5-atom tin nucleus on the clean distorted cubic TaN(100) surface, lowest form found, unreacted with the surface | RPBE (remark: the same calculation in r2SCAN+rVV10 missed its lab check; a soft, vacancy-free slab, unlike the real crystal) | −E_form per atom of the adsorbed cluster, relative to isolated adatoms (positive = stable) 0.13 eV | detachment energy of one atom to an isolated adatom 0.40 eV | energy released per atom on forming the adsorbed cluster from free gas-phase atoms (positive if exothermic) 2.79 eV | E_3 + E_2 − E_N (adsorbed clusters, N the total number of atoms) 0.57 eV
interstitial H near the interface of SiO2 on Si(110), 5.2 Å into the amorphous SiO2 from interface 2, bonded to 1 O at charge +1, bonded to 1 Si at charge -1 | HSE06 (remark: one site in one model; one charge is only metastable; its depth differs with its charge; this method missed its lab check) | Fermi energy relative to the Si VBM at which charge states +1 and -1 are equally stable 1.30 eV | E_c − E(+1/-1), Si -0.17 eV | E(+1/-1) − E_V, with E_V of amorphous SiO2 4.89 eV | CTL (+1/-1) depth below the a-SiO2 CBM 2.58 eV
B2 TiRh [Pm-3m] | r2SCAN (remark: the lattice has imaginary phonons at 295 K in one or more functionals) | unit-cell edge length a 3.091 Å; vs measured: a = 3.126 Å (CsCl type, 1273 K, X-ray diffraction)
wurtzite AlN with Zn on 8.33% of the cation sites and Si on 8.33% of the cation sites, (0001) film at +2% biaxial strain, one quasi-random Al40Zn4Si4N48 cell | r2SCAN+rVV10 | mass density ρ 3.444 g/cm^3 | ω_eff,⊥ of the polar phonons (⊥ c) 622 1/cm | effective polar phonon frequency for E ∥ c 584 1/cm
gas-phase reaction Si(NMe2)3(NEt2) → Si(NMe2)3 + NEt2 | CCSD(T)//PBE0-D3(BJ) (remark: not checked against measurements) | BDE_298 414.2 kJ mol⁻¹
gaseous SiF(OEt), name: ethoxofluorosilicon | ωB97X-D3(BJ) | interatomic distance d(Si-F) 1.629 Å | interatomic distance d(Si-O) 1.629 Å | angle F-Si-O 102 degrees
Na2Au [I4/mcm], r2SCAN structure | PBEsol | ρ₀λ product along a (constant mean free path approximation) 24.2 ×10⁻¹⁶ Ω m² | ρ₀λ product along c (constant mean free path approximation) 9.03 ×10⁻¹⁶ Ω m² | resistivity times electron mean free path (same λ for all states, from the directional mean of the conductivity) 15.5 ×10⁻¹⁶ Ω m²
fluorinated silicate glass (SiOF) containing 7 at.% F (Si36F8O68 cell), one NH3 molecule, at one cell's bottleneck, in a ring of 8 Si and 8 O atoms, centred 2.28 Å from the nearest atom of the undisturbed glass, closest contact H to O 2.07 Å | transition-state theory on r2SCAN+rVV10 (remark: not checked against measurements; the glass is a bond-switching model; may hold only below about 10^5 Pa; uncertain by an order of magnitude or more; a real film may be far more permeable) | log10 permeability coefficient (mol m⁻¹ s⁻¹ Pa⁻¹) for that cell at 25 °C, dilute gas -18.2
Ru (0001), bare, tricarbonyl(trimethylenemethane)ruthenium adsorbed on a full inhibitor layer of hexanethiol (bound by HexSH → C6H13S* + ½ H2; 5.7 per nm²), less one molecule per cell,, 1.57 nm² cell | r2SCAN+rVV10 | min. d(H···H) between adsorbate and inhibitor 2.26 Å | precursor Ru height relative to the top of the undisturbed layer (highest heavy atom) 1.6 Å | Q_Bader(adsorbate) -0.01 e
Cu2 cluster adsorbed on clean RuO2(110), unreacted with the surface | RPBE (remark: the same calculation in r2SCAN+rVV10 missed its lab check; the slab's magnetism may be an artefact) | energy of the heaped or upright form less the flat-lying form 1.62 eV
electron-attachment-induced dissociation of gaseous ReS into S⁻ and a neutral rhenium atom | B2GP-PLYP-D3(BJ)//ωB97X-D3(BJ) (remark: not checked against measurements; a ground state's spin is unsure) | thermochemical threshold E_th(0 K) 1.77 eV
SiO2(101) (α-cristobalite, 4.9 single silanols/nm²), band of the symmetric C-H stretch of CH3 bonded to O (2 modes per cell) at the reacting site after the step O-H* + SiPh(OMe)3 → O-SiPh(OMe)2* + MeOH, 1.6 nm² cell | PBEsol (remark: not checked against measurements; the product may have lower forms; rough, from few k-points) | in-plane infrared intensity I_x + I_y per cell 35 km/mol
reduced-density amorphous InGaZnO4 (ρ = 5.24 g cm⁻³), O atom (bonded to 1 Ga and 2 Zn; 3.82 Å from the defect) at an O vacancy (charge +2; the missing O was bonded to 2 In, 1 Ga and 1 Zn; nearest metals Zn at 1.9 Å, Ga at 2.0 Å, In at 2.3 Å, In at 3.1 Å and In at 3.6 Å) | LAK on r2SCAN geometries (remark: such values missed their lab check; a learned potential made the glass; includes a lasting rearrangement of the glass) | ¹⁷O quadrupolar coupling constant C_Q 3.81 MHz
TaC [Fm-3m], Si migration by the interstitial mechanism | r2SCAN | Q_B(Si, TS) from Bader charge analysis 2.27 e | magnetic moment of Si at the transition state 0.0 μ_B | relaxation volume at the saddle point 20.4 Å^3 | minimum Si-C distance at the transition state 1.75 Å | minimum Si-Ta distance at the transition state 2.16 Å
cyclo[CCH(O)CH2CH2CCHCHCH]* + O* → cyclo[C(O)CCHCHCHCCH2CH2]* + OH* on Rh(211) | RPBE//rev-vdW-DF2 | transition-state energy relative to the separately adsorbed reactants 1.37 eV
Lu5Ge3 [P63/mcm] | r2SCAN | unit-cell edge length a 8.242 Å | lattice parameter c 6.190 Å; vs measured: a = 8.24, c = 6.17 Å (hexagonal)
gaseous PO2Br, name: bromodioxophosphorus | ωB97X-D3(BJ) | harmonic wave number ν̃ of vibration 1 of 6 in order of increasing energy 263 1/cm | harmonic wave number ν̃ of vibration 2 of 6 in order of increasing energy 335 1/cm | harmonic wave number ν̃ of vibration 3 of 6 in order of increasing energy 386 1/cm | harmonic wave number ν̃ of vibration 4 of 6 in order of increasing energy 537 1/cm | harmonic wave number ν̃ of vibration 5 of 6 in order of increasing energy 1193 1/cm | harmonic wave number ν̃ of vibration 6 of 6 in order of increasing energy 1501 1/cm
GaMe3 adsorbed on Ir(111), with a quarter layer of O in fcc hollows (2×2), coverage 0.98 per nm², intact | rev-vdW-DF2 (remark: not checked against measurements; at best metastable, as a reacted form is lower in r2SCAN+rVV10) | energy of adsorption, negative when adsorption is favorable -0.72 eV
dissociation of adsorbed SiCl2I into adsorbed SiClI and adsorbed Cl on the Ru/Si-terminated (110) surface of CsCl-type RuSi | r2SCAN+rVV10//rev-vdW-DF2 (remark: not checked against measurements) | ΔE_rxn (species adsorbed separately) 0.72 eV
amorphous In-Ga-Zn-O (In:Ga:Zn = 10:1:1), O atom (neighbours In at 2.10 Å (which has 5 O), In at 2.15 Å (6 O), In at 2.19 Å (5 O), In at 2.32 Å (6 O)), defect-free, quenched sample 2, 1 eV broadening, energy scale calibrated to ZnO's measured peak | r2SCAN with a full core hole (remark: not checked against measurements; a learned potential made the glass) | O K-edge absorption intensity at the top of peak 1 of 3 (as a cross section) 1.28 Mb | O K-edge XAS peak cross-section (peak 2 of 3) 0.63 Mb | O K-edge absorption cross section at the 3rd of 3 peaks 0.39 Mb
CuAl2 [I4/mcm], Pd on Cu's site, rich limits set by the pure elements or spontaneous vacancies, ignoring other compounds | RPBE on r2SCAN geometries (remark: not checked against measurements) | defect formation energy of dissolved Pd, Cu-rich chemical potentials, bulk Pd reference -1.11 eV | defect formation energy of dissolved Pd, Al-rich chemical potentials, bulk Pd reference -1.56 eV
O interstitial in amorphous In-Ga-Zn-O (In:Ga:Zn = 2:1:2), at a site where it rests at charge 0 as a peroxide ion, with O bonded to Zn at 1.99 Å, Zn at 2.05 Å, and O bonded to Ga at 2.10 Å, In at 2.24 Å, Zn at 2.25 Å, Fermi level at the conduction band minimum, against ½O2 | HSE06 (remark: a learned potential made the glass; not checked against measurements, and a related check on crystals missed; a single hole may be bound too weakly; one site in one model) | E_form, charge state -1 0.68 eV
amorphous In-Ga-Zn-O (In:Ga:Zn = 1:3:6), Ga atom (bonded to 4 O at 1.81 to 1.87 Å), defect-free, quenched sample 4 | HSE06 on r2SCAN geometries (remark: such values missed their lab check; a learned potential made the glass) | NQCC C_Q for Ga-71 6.8 MHz
β-Si3N4(0001) with 6.0 NH2/nm² and 6.0 NH/nm², band of the rock of NH2 bonded to Si (mixed with the rock of CH2 bonded to C and N; rock of CH3 bonded to C; the 3rd highest in wavenumber of 3 such; one mode per cell) at the reacting site after the step N-H* + Hf(NEtMe)4 → N-Hf(NEtMe)3* + HNEtMe, 1.5 nm² cell | r2SCAN+rVV10 (remark: not checked against measurements; the product may have lower forms) | absolute IR intensity A per cell (E-field perpendicular to the surface) 8.4 km/mol